formula  symmetry  system  functional  result
W₃MoSe₇Te  P3m1  neutral Mo-on-Se antisite defect (site 5 of 7), relative to the pure elements, supercell of 36 atoms  rev-vdW-DF2  formation energy 4.9 eV
NbVC(11-20) surface  P3m1  6.0 Å thick layer  PBEsol  surface energy 3.4 J/m²